When the reaction Rh(acac)3* → Rh(CH3C(O)CC(CH3)O)(acac)2* + H* on Al/Rh-terminated RhAl(110) (acac: acetylacetonate) is calculated with rev-vdW-DF2 (remark: this method puts whole depositions too far uphill; the surface itself rearranges; close to its periodic image, so may depend on the cell's size), the reaction energy E_rxn, non-interacting separate adsorbates is -2.37 eV.
When SiH3SiH2SiH2 adsorbed on silicon-terminated C54-TiSi2(111) after deposition of 8.8 at./nm² of silicon (supercell area of 1.36 nm²) is calculated with RPBE//rev-vdW-DF2 (remark: the same calculation in rev-vdW-DF2 missed its lab check on clean surfaces), the formation energy relative to SiH4(g) and H2(g) is 0.07 eV and the adsorption energy penalty vs. the clean surface (positive = weaker binding) is -0.35 eV.
We ran RPBE at r²SCAN's lattice on the O_i–N_i pair in 4H-SiC (4H polytype, charge +1, Cs symmetry, local vibrational mode: the 2nd highest of 5 found about its light atoms) and found that its vibrational frequency in the harmonic approximation is 1089 cm^-1.
We ran CCSD(T)//ωB97X-D3(BJ) on the gas-phase dissociative electron attachment e⁻ + CrOF → CrF + O⁻ (remark: not checked against measurements; some of this molecule's thresholds have a large triples correction) and found that its minimum energy thermochemically required for the reaction at 0 K is 3.98 eV.